First-principles data

formula & space group & theory & result \\
\hline
Au2GeTe4Zn & No. 121 & r2SCAN+rVV10 & solar absorptance αs (opaque) 65 %; visible light transmittance of a 10 nm film 44 %; hyperbolic bandwidth 0.00 eV; average imaginary part of the interband relative permittivity (800–2500 nm) 11 \\
As2CuLa & No. 42 & r²SCAN & La-site Vzz 2.07 ×10²¹ V/m²; EFG asymmetry (La) 0.21; magnitude of e²qQ/h at the La site 10.3 MHz; highest ν_NQR(La) 2.20 MHz; Cu-site Vzz 0.73 ×10²¹ V/m²; EFG asymmetry (Cu) 0.05 \\
K3Sb2Sc & No. 72 & r2SCAN+rVV10 & valence-band separation Ev1 − Ev2 0.51 eV \\
CePt5 & No. 191 & r²SCAN & real part of the dielectric function at 633 nm -7.5; imaginary part of the dielectric function at 633 nm 27 \\